First-principles data

We ran PBE on TiVCo₂Si₂ (space group Pmn2₁) (-0.75% biaxial strain in the (001) plane) and found that its longest distance from V to its first shell of neighbours is 2.810 Å and its strain normal to the (001) plane is 0.592 %.
When CdZnS2 (space group P63mc) (-2% biaxial strain in the (10-10) plane) is calculated with LDA, the volume is 21.1 Å³ per atom.